Calculated properties

| Crystal | Space group | Case | Functional | Remark | Calculated smallest direct gap [eV] | experiment |
|---|---|---|---|---|---|---|
| ZrSnSi2O8 | Immm | -1.5% biaxial strain in the (001) plane | PW91 | - | 2.812 | - |
| TiS2 | P-3m1 | +2.4% biaxial strain in the (0001) plane | PBE+D2 | doubtful: the gap is so narrow that the bands may be crossed or inverted | 0.474 | - |
| zinc-blende indium(III) phosphide | F-43m | +1% biaxial strain in the (001) plane | PBE | - | 0.320 | unstrained InP (sphalerite, F-43m): band gap = 1.35 eV (at Γ) |
| LiZnP | F-43m | +0.75% uniaxial strain along [110] | PBE | - | 1.449 | - |
| zinc-blende tin carbide | - | - | GW (G0W0@PBE) | - | 1.222 | - |
| Ga<sub>4</sub>Cl<sub>7</sub> | R-3m | at 4 GPa | rev-vdW-DF2 | - | 3.045 | - |
| Mg6CdZnO8 | P2/m | +1.5% biaxial strain in the (010) plane, other dimensions held | HSE06@PBE | - | 4.219 | - |
| NbTaAg<sub>2</sub>O<sub>6</sub> | R3 | -1.5% biaxial strain in the (0001) plane | HSE06 | - | 3.076 | - |
| wurtzite gallium(III) arsenide | - | - | PBEsol0 | - | 1.968 | GaAs (sphalerite, F-43m): band gap = 1.42 eV (298 K) |
| GaInPAs | Pmm2 | +2.4% uniaxial strain along [010] | r2SCAN | - | 0.378 | - |
| ScBN<sub>2</sub> | P3m1 | on the lattice of AlBN2 | GW (G0W0@PBE) | - | 2.537 | - |
| magnesium antimonide | P-3m1 | -1.5% biaxial strain in the (0001) plane | r2SCAN | - | 1.883 | - |